DFT results

rev-vdW-DF2//r²SCAN+rVV10 predicts that SiH2(NHtBu)2 adsorbed on α-cristobalite SiO2(101) with 2.4 OSiMe3 and 2.4 OH per nm² (coverage 0.61 per nm², intact) (remark: not checked against measurements; distant slab atoms move, so it may depend on the cell's size; one of several forms of this termination) has an adsorption energy E_ads (negative = exothermic) of -0.48 eV.